Simulation summary

Task: estimate the GGA-PBEsol result for cobalt-site nickel (12-fold site) in antiperovskite Co4N (1 in 32).
Answer: average DOS within approximately ±0.4 eV of the Fermi level 1.194 states/eV per atom, electron spin polarization in an energy window around E_F -68.30 %, total spin magnetic moment of the cell 48.06 μB and highest spin magnetic moment among all atomic sites 1.942 μB

Q: What does MACE-MPA-0 (machine-learned potential) give for ScGe2 [Cmcm]?
A: The V/N is 18.7 Å^3/atom.

Task: estimate the HSE06+D3(BJ) result for TaHfSe2Te2 [P-1].
Answer: average DOS within approximately ±0.4 eV of the Fermi level 0.368 states/eV per atom

Task: estimate the r²SCAN+SOC result for titanium-site hafnium in InTi2N [P63/mmc] (1 in 16) (remark: doubtful: it includes the strain energy of another functional's geometry).
Answer: energy of substitution 0.32 eV

Q: What does optB88-vdW give for Zr substituting for Hf in HfTe3 [P21/m] (1 in 8) (remark: doubtful: it includes the strain energy of another functional's geometry)?
A: The energy of substitution is -0.34 eV.

Task: estimate the r²SCAN result for Bi substituting for Hf (next to 6 Se) in a sheet of Hf3Zr2S4Se6 (1 in 6).
Answer: energy of substitution 4.59 eV

Q: What does r²SCAN+SOC give for InCuLa(10-10) [P-62m] (12.9 Å film)?
A: The WF is 2.78 eV.

Task: estimate the r²SCAN+D4 result for the (100) surface of InGaAl3P5 [Imm2] (7.8 Å film).
Answer: electron affinity χ 4.16 eV

Q: What does HISS give for CuCo2La6Ba3 [P-31m] (remark: doubtful: the cell and its end members may not have kept one structure)?
A: The energy of mixing ΔE_mix (reference states: BaLa2Co and BaLa2Cu, both in space group P-3m1) is -33.09 meV/atom.

Q: What does r²SCAN give for S substituting for O (site 1 of 9) in TiO [Pm] (1 in 18)?
A: The average DOS within approximately ±0.4 eV of the Fermi level is 0.281 states/eV per atom.

Task: estimate the HSE result for AcHO2(100) [P21/m] (13.0 Å film).
Answer: computed band gap 4.23 eV

Task: estimate the BEEF-vdW result for a neutral cobalt vacancy (site 5 of 5) in Ni5Co7 [Pmm2] (36-atom cell).
Answer: average DOS within approximately ±0.4 eV of the Fermi level 1.170 states/eV per atom, electron spin polarization in an energy window around E_F -71.43 %, total spin magnetic moment of the cell 43.16 μB and highest spin magnetic moment among all atomic sites 1.752 μB

Task: estimate the r²SCAN result for palladium-site lithium (site 2 of 3) in AgPd4La2Si3 [P-4m2] (1 in 16).
Answer: unit-cell edge length a 4.344 Å, c-axis lattice parameter 10.11 Å, average distance from the dopant site to its 4 nearest neighbors 2.581 Å and per-atom volume change ΔV/V_0 0.241 %

Q: What does RS-DDH give for a neutral lanthanum vacancy in LaK2RbBr6 [R3] (40-atom cell) (remark: doubtful)?
A: The computed maximum gap around the Fermi energy is 3.748 eV.

Q: What does MACE-MPA-0 (machine-learned potential) give for SnHfZn2O6 [P21/c]?
A: The bulk modulus B is 177 GPa.

Q: What does r²SCAN give for a neutral lithium interstitial defect in NiBa4O6 [R-3c] (44-atom cell)?
A: The maximum host-atom displacement is 1.227 Å.

Q: What does HSEsol give for Ir5Ti4Sc [P4/mmm]?
A: The computed band gap is 0.00 eV.

Q: What does r²SCAN+SOC give for a neutral palladium vacancy (8-fold site) in Pd2TiHf3 [P4mm] (24-atom cell, from the pure elements) (remark: doubtful: it includes the strain energy of another functional's geometry)?
A: The defect formation energy is 2.51 eV.

Task: estimate the GGA-PBEsol result for zinc-site mercury in ZnMg4Sr5 [P4/mmm] (1 in 4).
Answer: energy of substitution -0.92 eV

Q: What does HSE give for Co substituting for Pd in Pd2In3 [P-3m1] (1 in 12)?
A: The average DOS within approximately ±0.4 eV of the Fermi level is 0.259 states/eV per atom.

Task: estimate the r²SCAN+D3(BJ) result for a neutral sulfur vacancy (site 6 of 7) in Sn2Hf2S7Se [Pm] (24-atom cell).
Answer: mean outward relaxation of the nearest neighbours around the defect -0.124 Å and maximum host-atom displacement 1.082 Å

Task: estimate the HSE06+D3(BJ) result for Nb4Se7S [P3m1].
Answer: V/N 19.7 Å^3/atom

Q: What does r²SCAN give for GeS2(100) [Fdd2] (9.2 Å film)?
A: The ionization potential is 5.91 eV.

Task: estimate the GGA-PBEsol result for carbon-site boron in TlHf2C MAX phase (1 in 8).
Answer: average DOS within approximately ±0.4 eV of the Fermi level 0.308 states/eV per atom